Computed values

1. MgMn2SnO6 [R3]: HSE06 a-axis lattice constant 5.152 Å, lattice constant c 14.07 Å